Simulation summary

chalcopyrite CdSiAs₂, Nb-for-Cd substitution (Nb_Cd), 1/10 substitution | MS0 | theoretical energy separation between the highest filled and lowest empty states 0.169 eV
MgSc₂Ru₄Al [P4/mmm, tetragonal], Sn-for-Al substitution (Sn_Al), 1/4 substitution | MS-B86bl | electronic density of states near the Fermi level (within about 0.4 eV) 0.991 states/eV per atom